DFT results

* Ga5As4Sb in I-4: DFT-PBEsol wavenumber of the lowest-lying optical phonon at the Brillouin zone centre (negative if imaginary) 77.99 1/cm
* ZrTi₄Ir in C2/m, #12: DFT-PBEsol wavenumber of the lowest-lying optical phonon at the Brillouin zone centre (negative if imaginary) 123.3 1/cm